Calculated properties

Compound, Case, Functional, Atomic volume [Å³/atom]
C14 Mn2Zr, opposite spins on successive (11-20) layers, DFT (PBEsol), 13.7